DFT results

| Compound | System | Functional | Remark | Change in surface dipole moment per simulation cell upon adsorption (positive when its positive end faces outward) [e Å] | ΔZPE for adsorption [eV] | Entropy of adsorption in the harmonic approximation at 250 °C and 1 bar [J/(mol K)] |
|---|---|---|---|---|---|---|
| amorphous SiO2 with 4.1 OH per nm² | trimethylindium adsorbed, 1.45 nm² cell | r2SCAN+rVV10 | one patch of a glass that a learned potential made; the slab has a lower form | 0.15 | 0.07 | -189 |